Computed values

Q: What does r2SCAN + SOC give for V2O3F (Cmcm)?
A: The magnetocrystalline anisotropy K is 0.076 MJ/m³ and the magnetic anisotropy ΔE is 0.015 meV per magnetic atom.

Task: estimate the r2SCAN with HSE06 band edges result for Nb(Sc) in wolframite-type ScNbO4 (P2/c) (under the most favorable growth conditions for the defect).
Answer: defect formation energy E^f for a mid-gap Fermi level -2.40 eV

Q: What does r²SCAN give for TaIrAl (I4mm)?
A: The V_zz at the Ir nucleus is 2.30 ×10²¹ V/m² and the asymmetry parameter of the electric field gradient at Ir is 0.00.

Q: What does r2SCAN+rVV10 give for AgCuCdGeSe4 (I-4)?
A: The Ag RMS displacement per axis at 298 K is 0.186 angstrom, the Cu RMS displacement per axis at 298 K is 0.153 angstrom, the Cd RMS displacement per axis at 298 K is 0.148 angstrom, the Ge RMS displacement per axis at 298 K is 0.104 angstrom and the Se RMS displacement per axis at 298 K is 0.124 angstrom.